[PBEsol, with HSE06's band energies] 3R-Se₂W, carriers: electrons: magnitude of the Seebeck coefficient at an electron concentration of 10¹⁸ cm⁻³ in that model = 430 μV K⁻¹, m*_DOS (electrons, HSE06 bands) = 1.08 m_0
[PBEsol, with HSE06's band energies] ZnSiSb2 (I-42d), carriers: electrons: magnitude of the Seebeck coefficient at an electron concentration of 10¹⁸ cm⁻³ in that model = 370 μV K⁻¹, m*_DOS (electrons, HSE06 bands) = 0.73 m_0